Simulation summary

Compound, Case, Theory, Density of states within about 0.2 eV of the Fermi energy [states/eV per atom], Average Fermi velocity [10⁵ m/s], E_strain [meV atom⁻¹], Average in-plane stress (tensile positive) [GPa]
hcp Os, "ε_biax = +2.25% in the (0001) plane, all other strains zero", PBEsol, 0.606, 7.564, 42.75, 20.49